r2SCAN+rVV10 gives AgInTeSe (I212121) a volume per atom of 30 Å³/atom.
r2SCAN meta-GGA gives the neodymium ruthenium oxide Nd3RuO7 (Amm2, No. 38) a volume per atom of 14 Å³/atom.